First-principles data

| compound | symmetry | case | method | remark | result |
|---|---|---|---|---|---|
| GeSiO4 | I-4 | - | r2SCAN, for one domain at 0 K | - | magnitude of the longitudinal piezoelectric coefficient d$_{33}$ along c 0.0 pC/N |
| hexagonal Bi$_2$InRh$_3$ | P$\bar{6}$c2 | (20$\bar{2}$1) surface | r2SCAN+rVV10 | perhaps lowered by a distortion | surface energy σ 1.30 J m-2 |
| rhombohedral ScGeSe$_3$ | R$\bar{3}$ | (0001) surface | r2SCAN+rVV10 | - | valence band maximum below the vacuum level 6.38 eV |
| tetragonal TiOS | I4/m | - | r2SCAN+rVV10 | - | ρ$_{calc}$ 3.53 g/cm³; decomposition energy (negative if stable) 69 meV atom⁻¹; cohesive energy 5.99 eV/atom |
| ScTi2N3 | P-3m1 | - | r2SCAN | - | ρ$_{calc}$ 5.05 g/cm³; decomposition energy (negative if stable) 0 meV atom⁻¹; cohesive energy 6.65 eV/atom; density of states at the Fermi level 0.33 per eV per atom |
| Be5Si2N6 | C2 | - | MPB, on r2SCAN with the gap of HSE06 | - | shortest wavelength with anomalous dispersion in a waveguide 474 nm |
| triclinic HfBeSiO$_5$ | P1 | - | r2SCAN | - | V/N 10.9 Å^3/atom |
| rhombohedral AlBeZr$_3$C$_4$ | R3m | - | r2SCAN+rVV10, for the best-conducting or the mean polarisation | - | photon energy at which the interband ε$_2$ reaches 1 for the best-conducting or the mean polarization 1.06 eV; energy of the lowest-lying plasmon mode for the most conducting or the mean polarization 1.08 eV |
| NaCr(SeO3)2 | P3 | - | r2SCAN+U | - | ΔH$_f$ -1.46 eV/atom |
| rhombohedral In$_5$Se$_2$S$_4$ | R$\bar{3}$m | - | r2SCAN+rVV10 | - | V/N 23.5 Å^3/atom |
| cubic ordered Pt$_3$Ga$_{0.5}$Al$_{0.5}$ | Fm$\bar{3}$m | - | r2SCAN, with independent particles | - | extinction coefficient k of the film at 193 nm 1.55; film refractive index at 193 nm 1.80 |
| cubic Cr$_3$Ni$_2$Cs$_2$O$_{12}$ | P2$_1$3 | temperature: 300 | Boltzmann equation in PET-OMat, on a structure that the potential relaxed and DFT didn't | - | directionally averaged lattice contribution to the thermal conductivity at 300 K (MLFF + BTE) 1.01 W/m·K; κ$_{ph}$ at 300 K along the most thermally conductive direction, from the BTE using a machine learning potential (MLP) 1.01 W/m·K; lowest principal lattice thermal conductivity (LTC) at 300 K from a phonon BTE calculation with a machine learning potential (MLP) 1.01 W/m·K; κ$_L$ anisotropy (max/min) at 300 K from the phonon BTE with an ML potential 1.00; κ$_L$,avg (300 K, isotopically pure, BTE, MLIP) 1.01 W/m·K; average fractional linewidth Γ/ω at T = 300 K from the phonon BTE with an ML potential 3.94 % |
| orthorhombic LuTe$_3$ | Cmcm | - | r2SCAN+D4 | - | ΔH$_f$ -0.93 eV/atom |
| double perovskite AlNaK$_2$H$_6$ | - | - | r2SCAN+rVV10 | - | ΔH$_f$ -0.36 eV/atom |
| monoclinic NO$_2$F | C2/c | - | the Bethe-Salpeter equation for an X-ray absorption spectrum (on r2SCAN's bands) | - | σ$_{abs}$ at the first F K-edge XAS peak (BSE) 4.16 Mb |
| monoclinic VCrO$_4$ | Cc | - | r2SCAN+U with independent particles and r2SCAN+U's gap | - | polarization-dependent absorption edge shift 0.09 eV; high-frequency dielectric constant ε$_∞$ in the independent-particle approximation 9.11; α at λ = 589 nm 23.35 per μm; maximum theoretical power conversion efficiency (PCE) of a solar absorber layer 50 nm thick 16.3 % |